1. near-interfacial (V_O + NH) defect in a-SiO2/a-InGaZnO4 heterostructure model 2, distance from interface 2 into the amorphous InGaZnO4: 1.3 Å: HISS (remark: one site in one model; the passivant doesn't stay bonded at the defect; includes a wider rearrangement of the stack; an unsure charge correction; the same calculation in HSE06 missed its lab check) (+4/+3) charge transition level above the VBM of amorphous InGaZnO4 1.67 eV
2. an O vacancy near the interface of amorphous Al2O3 on amorphous InGaZnO4, 5.1 Å into the amorphous InGaZnO4 from interface 1, at a site bonded to 2 Ga + 2 Zn: TASK (remark: one site in one model; one charge is only metastable; includes a wider rearrangement of the stack; not converged with the cell's size; a lower structure may be missing; the same calculation in HSE06 missed its lab check) (+2/+1) charge transition level above the VBM of amorphous InGaZnO4 3.56 eV